Simulation summary

[transition-state theory on r2SCAN+rVV10] porous organosilicate glass (SiCOH) with two methyl groups to three Si (modelled as Si27C18O45H54), reaction Si-CH3 + H2 → Si-H + CH4 of one molecule with one Si-CH3 bond, at one 1.84 Å bond picked for a low transition state, with the attacked Si bonded to 3 O and 1 C, and the leaving C to 3 H and 1 Si at angles of 110°, 111° and 111° to the bond (remark: not checked against measurements; the glass is a bond-switching model; other bonds change too; no tunnelling or back reaction): log10(A/s⁻¹) at 900 °C (ZPE term included in A) = 8.1
[transition-state theory on r2SCAN+rVV10] organosilicate glass (SiCOH) with one methyl group to three Si (modelled as Si30C10O55H30), reaction Si-CH3 + H2 → Si-H + CH4 of one molecule with one Si-CH3 bond, at one 1.83 Å bond picked as typical, with the attacked Si bonded to 3 O and 1 C, and the leaving C to 3 H and 1 Si at angles of 110°, 111° and 112° to the bond (remark: not checked against measurements; the glass is a bond-switching model; other bonds change too; no tunnelling or back reaction): log10(A/s⁻¹) at 25 °C (ZPE term included in A) = 10.3, log10 of the first-order rate constant in s⁻¹ at 400 °C for a molecule adjacent to the bond = -11.6, decadic logarithm of the rate in s⁻¹, normalised per bond, with the dissolved molecules in equilibrium with 1 bar of gas at 400 °C = -16.0, log10(A/s⁻¹) at 400 °C (ZPE term included in A) = 10.4, log10 of the first-order rate constant in s⁻¹ at 900 °C for a molecule adjacent to the bond = -2.4, decadic logarithm of the rate in s⁻¹, normalised per bond, with the dissolved molecules in equilibrium with 1 bar of gas at 900 °C = -6.4
[transition-state theory on r2SCAN+rVV10] amorphous hydrogenated silicon carbonitride (a-SiCN:H) containing 39 at.% hydrogen (Si36N22C28H54 model), reaction Si-C + H2S → Si-SH + H-C of one molecule with one Si-C bond, attack at the Si of one SiN2C2 unit, 1.84 Å bond taken as typical, leaving C attached to 2 H and 2 Si at 106°, 113° and 114° to this bond (remark: not checked against measurements; the glass is a bond-switching model; no tunnelling or back reaction): log10(A/s⁻¹) at 900 °C (ZPE term included in A) = 13.1
[transition-state theory on r2SCAN+rVV10] amorphous Si40C44H60 (SiC:H, [H] = 42 at.%), reaction Si-C + NH3 → Si-NH2 + H-C of one molecule with one Si-C bond, for cleavage of one typical Si–C bond of length 1.91 Å, Si center bound to 4 C, departing C bound to 1 H and 3 Si, angles at C of 107°, 111° and 115° to the bond (remark: not checked against measurements; the glass is a bond-switching model; no tunnelling or back reaction): log10(A/s⁻¹) at 25 °C (ZPE term included in A) = 15.3, log10 of the first-order rate constant in s⁻¹ at 400 °C for a molecule adjacent to the bond = -0.6, decadic logarithm of the rate in s⁻¹, normalised per bond, with the dissolved molecules in equilibrium with 1 bar of gas at 400 °C = -24.1, log10(A/s⁻¹) at 400 °C (ZPE term included in A) = 14.0, log10 of the first-order rate constant in s⁻¹ at 900 °C for a molecule adjacent to the bond = 5.2, decadic logarithm of the rate in s⁻¹, normalised per bond, with the dissolved molecules in equilibrium with 1 bar of gas at 900 °C = -11.7